When H at an interstitial site near the interface between the WS2 monolayer and its amorphous HfO2 overlayer (0.4 Å from interface 1 on the monolayer WS2 side, q = +1: bonded to 1 O, q = -1: bonded to 1 Hf) is calculated with HISS (remark: one site in one model; one charge is only metastable; the same calculation in HSE06 missed its lab check), the (+1/0) charge transition level above the VBM of monolayer WS2 is 4.24 eV.